Computed values

Y5Fe5In intermetallic (space group Cmcm, #63) / DFT-PBE / maximum site-projected spin moment 1.500 Bohr magnetons
Au3In (space group Fm-3m) / PET-OMat-S (machine-learned potential) / ΔE_f -0.10 eV/atom
GeSi2 (space group P-3m1), +3.6% biaxial strain in the (0001) plane / Tersoff (force field) / mean atomic volume 22.0 Å3/atom
GeBiSbTe4, two-dimensional crystal, +1% in-plane uniaxial strain perpendicular to the shortest lattice vector / DFT-PBE / average nearest-neighbor distance ⟨d_NN⟩ 3.006 Å / distance between the outermost atomic planes 11.19 Å / shortest Te–neighbor distance in the first coordination shell 2.845 Å / d_max from Te to its first coordination shell 3.319 Å / in-plane lateral strain -0.242 %
Na5LiS6 (space group Amm2), -2.25% biaxial strain in the (001) plane / DFT (r2SCAN) / mean atomic volume 20.8 Å3/atom
Ga4N3Cl3, two-dimensional crystal, uniaxially strained by +2% along a shortest lattice vector, transverse dimensions unchanged / DFT (LDA) / average nearest-neighbor distance ⟨d_NN⟩ 1.949 Å / distance between the outermost atomic planes 5.514 Å / shortest Cl–neighbor distance in the first coordination shell 2.108 Å / d_max from Cl to its first coordination shell 2.285 Å
4H-zinc sulphide, initial space group P63mc / DFT (r2SCAN) (remark: doubtful: it includes the strain energy of another functional's geometry) / total-energy difference E − E_R3m -0.52 meV per atom
YScGa2O6 (space group P-3m1), -1.5% biaxial strain in the (10-10) plane / DFT (r2SCAN) / mean atomic volume 11.6 Å3/atom